DFT results

Within r2SCAN with HSE06 band edges, the dihafnium silicide/diamond(111) metal-semiconductor junction (remark: this method failed its lab check) is found to have an electron barrier of 4.10 eV and a hole barrier of 1.20 eV.
Within r2SCAN+rVV10, the SrGa<sub>4</sub>O<sub>7</sub>(110)/RbNdO<sub>2</sub>(10-14) interface is found to have a work of separation of 1.50 J/m², a shortest distance across of 1.82 Å and an interface dipole of 1.58 eV.
the dihafnium silicide/silicon(001) metal-semiconductor junction, with Mg segregation was studied in r2SCAN meta-GGA, where its interface energy equals 1.07 J/m².
Within r2SCAN+rVV10, the palladium diarsenide (110)/cubic hafnium oxide (110) interface is found to have a shortest distance across of 1.79 Å and an interface dipole of 2.00 eV.
Within r2SCAN+rVV10, the hexagonal yttrium disilicide (10-10)/praseodymium scandate (101) interface (remark: this method failed a lab check: work of separation) is found to have a work of separation of 1.78 J/m².
Within r2SCAN meta-GGA, largely disordered Ti3Sc on amorphous HfO2 with 4.5 O/nm² between them (remark: a learned potential made the glass) is found to have a work function of the parted electrode of 3.315 eV.
tin selenide (100) [Pnma] grown on scandium oxysulfide (0001) was studied in r2SCAN+rVV10 with HSE06 band edges, where its valence offset (film less substrate) equals 1.15 eV and its conduction offset (film less substrate) equals -1.11 eV.
the lanthanum disilicate (001)/tungsten mononitride (10-10) interface was studied in r2SCAN+rVV10 (remark: this method missed its lab check), where its electronic permittivity of the film along the normal equals 3.27.
AlPSb (Sb content 37.5%)/GeSn (Sn content 12.5%), (110) orientation, at the in-plane lattice constant of Ge<sub>0.90625</sub>Sn<sub>0.09375</sub> was studied in HSE06+SOC, where its hole barrier from the first layer into the second equals -1.003 eV, its computed first layer's gap equals 1.420 eV and its computed second layer's gap equals 0.302 eV.
Within r2SCAN+rVV10, the ruthenium aluminide (110)/InGaAs<sub>2</sub>(100) [zincblende (110)] interface is found to have a shortest distance across of 2.39 Å and an interface dipole of 0.52 eV.
F-43m AlP(110) on I-42d CuAlSe2(110), fit 2 was studied in r2SCAN+rVV10 (remark: this method missed its lab check), where its valence offset (film less substrate) equals -0.68 eV and its conduction offset (film less substrate) equals -0.32 eV.
Within HSE06 hybrid DFT, In_Si at the NiSi(212)/Si(001) interface (1.69 x 10^14 cm^-2) (remark: an idealized interface; the same calculation in r2SCAN failed its lab check) is found to have an electron barrier of 0.72 eV and a hole barrier of 0.43 eV.
Within r2SCAN+rVV10, the AuIn<sub>2</sub>(111)/ML indium monoselenide contact is found to have a unrelaxed work of separation of 0.357 J/m², a spacing of 2.863 Å, a work function of the contact of 4.212 eV and a change of vacuum level on adding the sheet of 0.096 eV.
the zinc oxide (10-10)/gadolinium vanadate (110) interface was studied in r2SCAN+rVV10, where its work of separation equals 0.98 J/m², its shortest distance across equals 1.98 Å and its interface dipole equals -0.73 eV.
aluminum(111) deposited on tin dioxide (110) was studied in r2SCAN+rVV10, where its spacing equals 1.51 Å.
Within r2SCAN meta-GGA, a crystalline W<sub>3</sub>ZrN<sub>4</sub>/alumina gate stack (remark: a learned potential made the glass) is found to have a work function of the parted electrode of 4.478 eV and a unrelaxed work of separation of 1.311 J/m².
palladium(001) deposited on magnesium orthosilicate (100) was studied in r2SCAN+rVV10, where its spacing equals 2.03 Å.
Pm-3m RuAl(111) on P-3m1 Ge2As2Te5(0001) was studied in r2SCAN+rVV10 (remark: this method failed a lab check: work of separation), where its work of separation equals 2.93 J/m².
the tantalum(100)/ML MoSi<sub>2</sub>N<sub>4</sub> contact was studied in r2SCAN+rVV10 (remark: the sheet didn't stay whole), where its unrelaxed work of separation equals 0.891 J/m², its spacing equals 2.515 Å, its work function of the contact equals 3.929 eV and its change of vacuum level on adding the sheet equals -0.489 eV.
Within r2SCAN+rVV10 with HSE06 band edges, SrCaSi(100) grown on zinc fluoride (100) is found to have a valence offset (film less substrate) of 5.73 eV and a conduction offset (film less substrate) of 0.42 eV.
Within r2SCAN+rVV10, the rhombohedral lanthanum aluminate (11-20)/zinc-blende boron nitride (110) interface is found to have a work of separation of 1.56 J/m², a shortest distance across of 1.53 Å and an interface dipole of -2.04 eV.
Within r2SCAN meta-GGA, the Ta<sub>2</sub>AlC/aluminum phosphide (001) metal-semiconductor junction is found to have an interface energy of 0.62 J/m².
Within r2SCAN+rVV10, palladium(111) deposited on diplatinum silicide (112) is found to have a work of separation of 3.37 J/m², a work of adhesion (at most twice the metal's surface energy) of 3.37 J/m² and a spacing of 1.99 Å.
Sb in place of Si at the interface of MoSi2(110) on Si(111) (1.95×10¹⁴ per cm²) was studied in r2SCAN meta-GGA (remark: the contact is strongly strained; an idealized interface; this method failed its lab check), where its energy relative to the main interface site (in place of Si, in the interior of Si) equals 0.88 eV, its energy relative to the main interface site (in place of Si, in the sixth atomic layer of Si) equals 0.83 eV, its energy relative to the main interface site (in place of Si, in the third atomic layer of Si) equals 0.72 eV, its energy relative to the main interface site (in place of Si, in the first atomic layer of Si) equals 0.41 eV, its energy relative to the main interface site (in place of Si, in the first atomic layer of MoSi2) equals 0.00 eV and its energy relative to the main interface site (in place of Si, in the interior of MoSi2) equals 2.47 eV.
copper(111) deposited on dimolybdenum carbide (101) was studied in r2SCAN+rVV10, where its spacing equals 1.69 Å.
a film of Cr<sub>3</sub>C(011) on Cu<sub>2</sub>HgGeS<sub>4</sub>(110) was studied in r2SCAN+rVV10 with HSE06 band edges (remark: this method failed a lab check: a barrier's change between two metals on one substrate), where its electron barrier equals 0.32 eV and its hole barrier equals 0.76 eV.
Fm-3m Cu(100) on R-3 CaMgC2O6(10-14) was studied in r2SCAN+rVV10 with HSE06 band edges (remark: this method failed a lab check: a barrier's change between two metals on one substrate), where its electron barrier equals 2.90 eV and its hole barrier equals 4.30 eV.
Within r2SCAN+rVV10, the tetragonal yttrium disilicide (001)/BaPd(010) interface is found to have a work of separation of 1.45 J/m², a shortest distance across of 2.34 Å and a contact potential of 2.41 eV.
Within r2SCAN+rVV10 with HSE06 band edges, bismuth oxytelluride (112) grown on disilicon dinitride oxide (100) is found to have a valence offset (film less substrate) of 2.94 eV.
a film of tantalum phosphide (101) on barium zincate (10-10) was studied in r2SCAN+rVV10 with HSE06 band edges (remark: this method failed a lab check: a barrier's change between two metals on one substrate), where its electron barrier equals 0.45 eV and its hole barrier equals 3.53 eV.
TaPd2 on 3C-SiC(110) was studied in r2SCAN meta-GGA, where its interface energy equals 1.63 J/m².
the PdSn<sub>4</sub>/silicon(001) metal-semiconductor junction was studied in r2SCAN with HSE06 band edges (remark: this method failed its lab check), where its electron barrier equals 0.68 eV and its hole barrier equals 0.44 eV.